DFT results

With HSE06 hybrid DFT, we obtain for a Pt3 Sc2 Sn1(10-10) slab (P-3m1) (8.0 Å film) a theoretical band gap of 0.0 eV.